DFT results

monoclinic Cu$_{2}$SnO$_{3}$ [No. 12] | HSE | computed lowest direct bandgap: 0.74 eV | computed band gap including spin-orbit coupling: 0.72 eV